Simulation summary

With LDA, we obtain for hexagonal InS [#186] a relative energy vs. the Pnnm polymorph of 287.0 meV atom⁻¹.